First-principles data

free sheet of graphene, one impact of a neutral 50 eV Ar atom, incident at 75° from the normal, on a line that passes 1.77 Å from C at the top and 1.39 Å from C at the top, slab at 0 K, depths below the host's highest atom, negative above it
functional: r2SCAN molecular dynamics
remark: one trajectory, not a mean
projectile nearest-neighbour distance after 25.9 fs: 2.60 Å
projectile nearest-neighbour distance after 30.1 fs: 2.51 Å
projectile nearest-neighbour distance after 50.7 fs: 2.07 Å
projectile nearest-neighbour distance after 69.2 fs: 2.30 Å
projectile nearest-neighbour distance after 91.2 fs: 3.10 Å
projectile nearest-neighbour distance after 113.1 fs: 3.77 Å

fluorinated (-111) facet of m-HfO₂ carrying 18.3 F per nm², one impact of a neutral 75 eV Ar atom, incident along the normal, aimed at a point 0.1 Å from the middle of the widest gap between the top atoms, on a line that passes 1.73 Å from F 1.0 Å above the top and 1.85 Å from F 0.3 Å above the top, slab at 0 K, depths below the host's highest atom, negative above it
functional: r2SCAN molecular dynamics
remark: one trajectory, not a mean
projectile nearest-neighbour distance after 25.5 fs: 1.91 Å
projectile nearest-neighbour distance after 36.9 fs: 1.77 Å
projectile nearest-neighbour distance after 44.3 fs: 2.57 Å
projectile nearest-neighbour distance after 51.9 fs: 3.31 Å
projectile nearest-neighbour distance after 65.8 fs: 4.09 Å